In2Ba3O6 [Pmc21] by r²SCAN → modulus of rigidity (G) 36 GPa, elastic modulus 96 GPa
Rb2SiAs2 [Ibam] by r2SCAN+rVV10 → modulus of rigidity (G) 9 GPa, elastic modulus 25 GPa
RhLaAs [I41md] by r²SCAN → modulus of rigidity (G) 32 GPa, elastic modulus 88 GPa
Ta2NiGa3 [P63/mmc] by r²SCAN → modulus of rigidity (G) 114 GPa, elastic modulus 285 GPa
ZrMgN2 [P63/mmc] by r²SCAN → modulus of rigidity (G) 63 GPa, elastic modulus 170 GPa
BiMoO4 [P-1] by r²SCAN → modulus of rigidity (G) 46 GPa, elastic modulus 114 GPa
Mo2As3 [C2/m] by r²SCAN → modulus of rigidity (G) 75 GPa, elastic modulus 188 GPa
LaAg4Cd8 [I4/mmm] by r2SCAN+rVV10 → modulus of rigidity (G) 23 GPa, elastic modulus 62 GPa
Ga3LaBaO7 [Cmm2] by r²SCAN → modulus of rigidity (G) 45 GPa, elastic modulus 117 GPa
AlLa2Ge [Amm2] by r²SCAN → modulus of rigidity (G) 37 GPa, elastic modulus 92 GPa
Ga3Ca3N5 [P-1] by r²SCAN → modulus of rigidity (G) 51 GPa, elastic modulus 132 GPa
InSbSe [P21/m] by r2SCAN+rVV10 → modulus of rigidity (G) 19 GPa, elastic modulus 46 GPa